Calculated properties

SiO2 on Si0.5Ge0.5(001) pseudomorphic to Si, Si dangling bond (backed by two Si and one Ge, a model of the Pb1 centre) near the interface, 1.0 Å into the Si0.5Ge0.5 from interface 1, total charge +1, reaction: Si-H → bare Si + H in a nearby bond by r²SCAN (remark: one path at one site in one model; the same calculation in HSE06 missed its lab check) -> energy of the transition state relative to the neutral passivated site alone and a hole at the valence edge of Si0.5Ge0.5 2.81 eV, energy of the final state relative to the neutral passivated site alone and a hole at the valence edge of Si0.5Ge0.5 2.22 eV